Simulation summary

With SevenNet-l3i5 (machine-learned potential), we obtain for Pb(Sn) (site 2 of 2) in SnGeO₄ (Pmmm) (substitution level 1/6) a substitution energy E_sub of 3.2 eV. With HSE06, we obtain for Al(Rh) in Ba₃CaRh₂O₉ (P3̄m1) (substitution level 1/4) (remark: doubtful: the cell isn't fully relaxed) a substitution energy E_sub of -4.0 eV. With PET-MAD-S 1.6 (machine-learned potential), we obtain for Na(Ca) (14-fold site) in Ca₂PdAu₃In₂ (P3m1) (substitution level 1/8) a substitution energy E_sub of 1.5 eV. With MACE-MPA-0 (machine-learned potential), we obtain for Sn(Ir) in Mo₃Ir (Pm3̄n) (substitution level 1/8) a substitution energy E_sub of 1.0 eV. Calculations on Mg(Sr) in tetragonal strontium hafnate (I4/mcm) (substitution level 1/6) with PBEsol (remark: doubtful: the cell's symmetry or starting geometry may have kept it from a lower structure) yield a substitution energy E_sub of 2.8 eV. With HSE06, we obtain for Na substituting for Bi (site 2 of 2) in rhombohedral BaBiO3 (R-3) (1 in 8) a substitution energy E_sub of 0.2 eV. Calculations on Ag(Au) in AuZnGe (F4̄3m) (substitution level 1/8) with r2SCAN yield a substitution energy E_sub of 0.8 eV. Calculations on La(V) (12-fold site) in V₅Se₄ (I4/m) (substitution level 1/15) with PET-OMat-S (machine-learned potential) yield a substitution energy E_sub of 2.5 eV. Calculations on Al(Ge) in GaGe₂Bi (I4̄2d) (substitution level 1/16) with r2SCAN yield a substitution energy E_sub of 0.2 eV. With PET-OMat-S (machine-learned potential), we obtain for Ge(N) (site 2 of 2) in orthorhombic zinc silicon nitride (Pna2₁) (substitution level 1/16) a substitution energy E_sub of 5.9 eV. With r²SCAN+SOC, we obtain for Hf(Cu) in La₂Cu₂O₅ (Pbam) (substitution level 1/8) (remark: doubtful: it includes the strain energy of another functional's geometry) a substitution energy E_sub of -6.5 eV. With r2SCAN, we obtain for Zn(Ga) in Ga₂Se₅ (I4/m) (substitution level 1/8) a substitution energy E_sub of 1.1 eV.